We ran MACE-MPA-0 (machine-learned potential) on Ca4CdCuO6 (C2/m) (remark: doubtful: the cell and its end members may not have kept one structure) and found that its energy of mixing from Ca2CuO3 and Ca2CdO3 in the Immm structure is 5.156 meV/atom.